* Ge1 Si3 W2 (Cmmm, no. 65), pressure: 5 GPa: DFT (PBEsol) electronic density of states near the Fermi level (within about 0.4 eV) 0.152 states/eV per atom
* Ni1 Pd5 Te6 (P-3m1, no. 164), uniaxial ε_[0001] = -2.25%, ε_⊥ = 0: WC electronic density of states near the Fermi level (within about 0.4 eV) 0.571 states/eV per atom
* C2 Si1 Ti1 (P3m1, no. 156), in the TaSiC2 lattice: SCAN electronic density of states near the Fermi level (within about 0.4 eV) 0.434 states/eV per atom
* C8 Hf6 Nb1 Ta1 (C2/m, no. 12), (001) in-plane biaxial strain of -3%: DFT (r2SCAN) electronic density of states near the Fermi level (within about 0.4 eV) 0.201 states/eV per atom, avg. in-plane stress (+ = tension) -20.21 GPa
* spinel CuCr2S4, pressure: 1.5 GPa: AM05 electronic density of states near the Fermi level (within about 0.4 eV) 0.452 states/eV per atom, electron spin polarization in an energy window around E_F 80.44 %, highest spin magnetic moment among all atomic sites 2.728 μ_B
* Mo1 Re1 S4 (P-3m1, no. 164): DFT (PBEsol) electronic density of states near the Fermi level (within about 0.4 eV) 0.452 states/eV per atom
* Nb1 O4 Ta1 (I41md, no. 109): DFT (PBEsol) electronic density of states near the Fermi level (within about 0.4 eV) 0.440 states/eV per atom
* Fe1 Hf1 O6 Sr2 (Fm-3m, no. 225), spin-unpolarized: revPBE (remark: doubtful) electronic density of states near the Fermi level (within about 0.4 eV) 0.630 states/eV per atom
* TaWN2 (Cm), +0.8% biaxial strain in the (001) plane: DFT (r2SCAN) electronic density of states near the Fermi level (within about 0.4 eV) 0.394 states/eV per atom, elastic strain energy 2.416 meV atom⁻¹, avg. in-plane stress (+ = tension) 4.073 GPa
* Al5 Cu1 (P-3m1, no. 164): DFT (LDA) electronic density of states near the Fermi level (within about 0.4 eV) 0.366 states/eV per atom
* Al1 Co4 O8 Si1 (F-43m, no. 216): DFT (PBE) electronic density of states near the Fermi level (within about 0.4 eV) 0.588 states/eV per atom, electron spin polarization in an energy window around E_F -88.36 %, highest spin magnetic moment among all atomic sites 2.614 μ_B
* Co9 Nb1 Ta2 (P-3m1, no. 164): revTPSS electronic density of states near the Fermi level (within about 0.4 eV) 0.932 states/eV per atom
* Al1 W2 (P42/mnm, no. 136), (110) in-plane biaxial strain of +1%: AM05 electronic density of states near the Fermi level (within about 0.4 eV) 0.545 states/eV per atom
* Nb1 S2 Se6 W3 (Cm, no. 8): PBE+D3(BJ) (remark: doubtful: the average over energy may be far from the value at the Fermi level itself, and can even change the other way) electronic density of states near the Fermi level (within about 0.4 eV) 0.270 states/eV per atom
* Ag2 Cu4 Ni1 Pt1 (P4/mmm, no. 123), (001) in-plane biaxial strain of +2.4%: DFT (PBEsol) electronic density of states near the Fermi level (within about 0.4 eV) 0.467 states/eV per atom, elastic strain energy 5.509 meV atom⁻¹, avg. in-plane stress (+ = tension) 2.794 GPa
* Co3 Ni1 Si8 (R-3m, no. 166), pressure: 4 GPa: DFT (r2SCAN) electronic density of states near the Fermi level (within about 0.4 eV) 0.248 states/eV per atom